Simulation summary

- CaCdSn [P-62m], compare: structure: BEEF-vdW against the same structure relaxed again BEEF-vdW excess energy over the more stable structure reported for the trial 2 meV atom⁻¹